Simulation summary

Q: What does PBEsol give for a B_C center (next to 3 Ni and 6 Ti) in hexagonal TiNiC (titanium nickel carbide) (P-62m, No. 189) (substitution level 1/9)?
A: The density of states within about 0.4 eV of the Fermi energy is 0.608 states/eV per atom.

Task: estimate the r²SCAN result for Pb substituting for In in Mg2RuIn (P63/mmc) (1 in 8).
Answer: density of states within about 0.4 eV of the Fermi energy 0.527 states/eV per atom